crystal	space group	case	functional	remark	result
GaBAs2	#156	-	r2SCAN	-	cell length a 3.675 Å; lattice parameter c 6.178 Å
ordered In0.5Ga0.5Bi(1 1 0) surface	#122	4.6 Å film	HSE06	doubtful: it includes the strain energy of another functional's geometry	surface energy per unit area 0.27 J/m^2
La6PSb5(0 1 0) surface	#12	6.8 Å film	r2SCAN	-	mean nearest-neighbour distance 3.124 Å; film thickness measured between the outermost atomic centers 4.710 Å; smallest interatomic separation 2.984 Å
Ta3W4Mo	R3	-	r2SCAN	-	cell length a 7.248 Å; lattice parameter c 8.887 Å
Au3Cu	#221	point defect Nb_Cu, 1 in 8	optPBE-vdW	-	electronic DOS in a window of about ±0.4 eV centered on the Fermi energy 0.441 states/eV per atom
C15 TiCo2	-	point defect In_Ti, 1 in 8	PET-OMat-S (machine-learned potential)	-	ΔE_sub 1.03 eV
wurtz-kesterite Li2CoSnS4	-	point defect Zn_Li (site 2 of 2), 1 in 8	r2SCAN	-	ΔE_sub 1.56 eV
Ba2MgIrO6	#225	point defect Li_Mg, 1 in 4	HSE06	not the ground state; doubtful: the cells may be in different spin or electronic states, so their differences needn't come from the stated change	total spin magnetic moment of the cell 5 μ_B